Q: What does revPBE give for the (010) surface of Ge2STe in Cm (10.1 Å film)?
A: The ionization potential (IP) is 4.7 eV.

Task: estimate the GW (G₀W₀@PBE) result for InAlN2 in Pmc21.
Answer: theoretical band gap Eg 2.5 eV
In the lab, Al0.5In0.5N (alloy, wurtzite, P63mc) shows an optical gap of 2.56 eV (film, sputtered on sapphire, degenerate n-type 10^20-10^21 cm-3, Burstein-Moss shifted).

Q: What does DFT-PBEsol give for a neutral vacancy on the Ga sublattice (site 3 of 3) in Ga7P4As3 in R3 (42-atom cell, μi = μi(pure element)) (remark: doubtful)?
A: The ΔEf is 4.1 eV.

Task: estimate the BLYP result for the (010) surface of SnGeSTe in Cm (4.2 Å film) (remark: doubtful: it includes the strain energy of another functional's geometry).
Answer: specific surface energy 0.0 J/m^2